Q: What does HSE06 give for Ti3CrCN in Amm2 (spins up-up-down)?
A: The DOS within ~0.4 eV of EF is 0.311 states/eV per atom, the spin polarisation in the vicinity of the Fermi level is -9.57 % and the maximum atom-resolved spin moment is 1.703 μB.

Q: What does vdW-DF3-opt1 give for Ca1 La3 Pt2 Si2 in Pm?
A: The DOS within ~0.4 eV of EF is 0.760 states/eV per atom.

Q: What does r²SCAN give for Cr1 N4 Ti1 W2 in P3m1 (P3m1 ordered phase, 9% dissimilar pairs)?
A: The DOS within ~0.4 eV of EF is 0.529 states/eV per atom.

Q: What does LDA give for Ni5Al3 in P3m1 (no spin)?
A: The DOS within ~0.4 eV of EF is 1.254 states/eV per atom.

Task: estimate the PBEsol result for Al1 Ru3 Sn1 Y1 in P63/mmc.
Answer: DOS within ~0.4 eV of EF 1.137 states/eV per atom and total-energy difference E − E(ordered P-6m2) 21.57 meV per atom

Task: estimate the r²SCAN+SOC result for N6 Sc8 Zr1 in R-3.
Answer: DOS within ~0.4 eV of EF 0.357 states/eV per atom

Task: estimate the PBEsol result for Mo3 Se4 Te4 V1 in Pm (-3% [010] uniaxial strain).
Answer: DOS within ~0.4 eV of EF 0.396 states/eV per atom

Q: What does r²SCAN give for Sc6GeTe4S in C2/m?
A: The DOS within ~0.4 eV of EF is 0.546 states/eV per atom.